compound  theory  remark  adsorption energy from the free atom (negative if bound) [eV]
S/Rh(110) (single adatom)  PBEsol  not checked against measurements  -6.196
B/Cu(100) (single adatom)  PBEsol  not checked against measurements  -5.947
individual Y adatom on the Ru(0001) slab with all fcc sites occupied by H atoms  r²SCAN+rVV10  this method missed its lab check on metal adatoms; the adatom is metastable, as it's lower once it enters or rearranges the surface  -4.985